A Mn–Al defect pair (Mn_Ga–Al_Ga) in GaN (gallium mononitride) (charge -1, spin 5/2, about C1 symmetry, nucleus: Ga with 4 N at 1.91 to 1.96 Å, 3.18 Å from the atom with the most spin) was studied in PBEsol on HSE06 geometries (remark: the isotropic part lacks core polarization), where its isotropic ⁶⁹Ga hyperfine coupling a equals 11.2 MHz and its axial ⁶⁹Ga hyperfine coupling b (A∥ = a + 2b) equals 0.65 MHz.

Within DD-PBE0 on HSE06 geometries, a Zr–Zn defect pair (Zr_Ga–Zn_Ga) in beta-gallium sesquioxide (charge +1, spin 1/2, on the Ga site with 4 O at a mean 1.84 Å and the Ga site with 6 O at a mean 2.00 Å, about C1 symmetry, nucleus: Ga with 6 O at 1.92 to 2.06 Å, 2.02 Å from the atom with the most spin) (remark: the isotropic part lacks core polarization) is found to have an isotropic ⁶⁹Ga hyperfine coupling a of -48.1 MHz and an axial ⁶⁹Ga hyperfine coupling b (A∥ = a + 2b) of -0.14 MHz.